Calculated properties

We ran r²SCAN on rutile GeO$_{2}$:Mo (P42/mnm) with Mo_Ge on 6.25% of Ge sites, 2.2×10²¹ cm⁻³ (periodically repeated neutral dopants, lattice constants fixed at the undoped r2SCAN values, no SOC) (remark: not checked against measurements) and found that its fraction of the conduction band edge state on molybdenum is 0.9 % and its energy of the minority-spin conduction band edge relative to the majority-spin edge is 0.024 eV.